Calculated properties

ZrCuGa [P-6m2] by DFT (PBEsol) -> V/N 16.1 A^3/atom
BaGa2Se2Te2 [Cccm] by DFT (r2SCAN) -> lowest ω_opt(Γ) (< 0 if imaginary) 29.29 cm⁻¹, average high-frequency dielectric constant 6.269, polarization-averaged long-wavelength refractive index 2.504
CaZrO3 [Pm-3m], on the lattice of CaGeO3 by hybrid DFT (HSE06) -> mean nearest-neighbor separation 2.020 Å, average nearest-neighbor distance at the 6-coordinate Zr site 1.865 Å
AlBN2 [Pmn21], -0.5% (001) biaxial strain by BEEF-vdW -> V/N 8.1 A^3/atom
Cu2InSnSb2 [R3m], on the lattice of Au2InSnSb2 by rev-vdW-DF2 -> near-Fermi-level density of states (DOS, window half-width ≈ 0.2 eV) 0.561 states/eV per atom
BaSrBiSbO6 [R3] by DFT (PBEsol) -> computed band gap 2.04 eV
AuAg2Sn [P4/mmm] by DFT (PBEsol) -> formation energy per atom -0.07 eV per atom
Ir5Rh3 [P4/mmm] by SevenNet-l3i5 (machine-learned potential) -> bulk elastic modulus 298 GPa
NbRh5 [Cmmm], +2.4% biaxial strain in the (001) plane by DFT (PBEsol) -> lowest ω_opt(Γ) (< 0 if imaginary) 126.6 cm⁻¹
NaYSeTe [I212121] by DFT (r2SCAN) (remark: doubtful: it relaxed to a cell whose proportions differ from the given one's by over 8%) -> formation energy per atom -1.52 eV per atom
MoIn4 [Im-3m] by DFT (r2SCAN) -> near-Fermi-level density of states (DOS, window half-width ≈ 0.2 eV) 0.076 states/eV per atom
Ca2SnGeTe4 [P2/m] by hybrid DFT (HSE06) -> computed band gap 1.59 eV